First-principles data

At the r²SCAN level, BaAu3 (R-3m) shows a Fermi-level density of states g(EF) in the presence of SOC of 0.28 per eV per atom. According to r2SCAN+rVV10, Sn4PSe3 (I4/mmm) has a Fermi-level density of states g(EF) in the presence of SOC of 0.36 per eV per atom. At the r²SCAN level, Ga4Zn3AuY2 (P-4m2, no. 115) shows a Fermi-level density of states g(EF) in the presence of SOC of 0.30 per eV per atom. According to r²SCAN, Au2CuAl (P4/mmm) has a Fermi-level density of states g(EF) in the presence of SOC of 0.25 per eV per atom. At the r²SCAN level, Mo6TaTi (Amm2, no. 38) shows a Fermi-level density of states g(EF) in the presence of SOC of 0.55 per eV per atom. According to r²SCAN, Zn5Pt2La (Immm, no. 71) has a Fermi-level density of states g(EF) in the presence of SOC of 0.42 per eV per atom and a cohesive energy including spin-orbit coupling of 3.28 eV/atom. According to r²SCAN, Zn5AuCa (Pnma, no. 62) has a Fermi-level density of states g(EF) in the presence of SOC of 0.16 per eV per atom. At the r²SCAN level, PdIr2Zr (P4/mmm, no. 123) shows a Fermi-level density of states g(EF) in the presence of SOC of 0.59 per eV per atom. At the r²SCAN level, Ga2TaZr2 (P4/mbm, no. 127) shows a Fermi-level density of states g(EF) in the presence of SOC of 0.70 per eV per atom. At the r²SCAN level, ZnIrFeV (F-43m, no. 216) shows a Fermi-level density of states g(EF) in the presence of SOC of 0.73 per eV per atom and a cohesive energy including spin-orbit coupling of 4.54 eV/atom. According to r²SCAN, SnZnMg5 (P4/mmm, no. 123) has a Fermi-level density of states g(EF) in the presence of SOC of 0.33 per eV per atom. At the r²SCAN level, Au2PtMg (P4/mmm, no. 123) shows a Fermi-level density of states g(EF) in the presence of SOC of 0.17 per eV per atom. At the r2SCAN+rVV10 level, PuRbCsCl4 (I4mm, no. 107) shows a Fermi-level density of states g(EF) in the presence of SOC of 1.06 per eV per atom. According to r²SCAN, Pt5RhB3 (C2/m, no. 12) has a Fermi-level density of states g(EF) in the presence of SOC of 0.24 per eV per atom and a cohesive energy including spin-orbit coupling of 5.72 eV/atom. At the r²SCAN level, AuFeCa2N (P4/mmm, no. 123) shows a Fermi-level density of states g(EF) in the presence of SOC of 0.74 per eV per atom. At the r²SCAN level, BiSc5 (Cmmm, no. 65) shows a Fermi-level density of states g(EF) in the presence of SOC of 0.87 per eV per atom. At the r²SCAN level, U3PaK2O12 (R-3m, no. 166) shows a Fermi-level density of states g(EF) in the presence of SOC of 0.47 per eV per atom. According to r²SCAN, Au2Sc6ON (Fm-3m, no. 225) has a Fermi-level density of states g(EF) in the presence of SOC of 0.84 per eV per atom. At the r²SCAN level, Pt6IrMn (C2/m, no. 12) shows a Fermi-level density of states g(EF) in the presence of SOC of 1.08 per eV per atom and a cohesive energy including spin-orbit coupling of 5.24 eV/atom. According to r²SCAN, Pt4Mg9Sc11 (Cmmm, no. 65) has a Fermi-level density of states g(EF) in the presence of SOC of 0.86 per eV per atom and a cohesive energy including spin-orbit coupling of 3.86 eV/atom. At the r²SCAN level, Sn2Pt7YGe2 (I4/mmm, no. 139) shows a Fermi-level density of states g(EF) in the presence of SOC of 0.31 per eV per atom. According to r²SCAN, Zn2Rh2CoFeTa2 (P-4m2, no. 115) has a Fermi-level density of states g(EF) in the presence of SOC of 0.41 per eV per atom and a cohesive energy including spin-orbit coupling of 5.07 eV/atom. At the r²SCAN level, AlAu12Cu3 (P4/mmm, no. 123) shows a Fermi-level density of states g(EF) in the presence of SOC of 0.32 per eV per atom. According to r²SCAN, RhMoTa2 (Fm-3m, no. 225) has a Fermi-level density of states g(EF) in the presence of SOC of 0.83 per eV per atom. According to r²SCAN, Ga4Cu2Hf3 (Cm, no. 8) has a Fermi-level density of states g(EF) in the presence of SOC of 0.42 per eV per atom. According to r2SCAN+rVV10, BiPbK (Imm2, no. 44) has a Fermi-level density of states g(EF) in the presence of SOC of 0.18 per eV per atom. According to r2SCAN+rVV10, Cr2SbTe6 (P-31m, no. 162) has a Fermi-level density of states g(EF) in the presence of SOC of 0.38 per eV per atom. According to r²SCAN, Tl3SbO7 (Cmcm) has a Fermi-level density of states g(EF) in the presence of SOC of 0.03 per eV per atom. According to r2SCAN+rVV10, Au3MnTe4 (P-43m, no. 215) has a Fermi-level density of states g(EF) in the presence of SOC of 0.48 per eV per atom. At the r²SCAN level, PtPd2LaSi (P4mm, no. 99) shows a Fermi-level density of states g(EF) in the presence of SOC of 0.55 per eV per atom. At the r²SCAN level, In3Ta2Ti4N3 (C2/c, no. 15) shows a Fermi-level density of states g(EF) in the presence of SOC of 0.49 per eV per atom. At the r2SCAN+rVV10 level, Sc2Rb2Sb2S (I4/mmm, no. 139) shows a Fermi-level density of states g(EF) in the presence of SOC of 0.19 per eV per atom.